## Hf2Ir2Co2SnAl (P-4m2)
SCAN results
density of states within about 0.2 eV of the Fermi level: 0.240 states/eV per atom
spin polarisation near the Fermi level: 99.97 %
largest spin moment on one atom: 1.489 μB

## Ti5SnGa2O2 (Amm2)
HSE12s results
density of states within about 0.2 eV of the Fermi level: 0.333 states/eV per atom

## Y₅SbBi₄ (#87)
PBEsol results
density of states within about 0.2 eV of the Fermi level: 0.159 states/eV per atom

## TiNb₆In (#38)
r²SCAN results
density of states within about 0.2 eV of the Fermi level: 0.903 states/eV per atom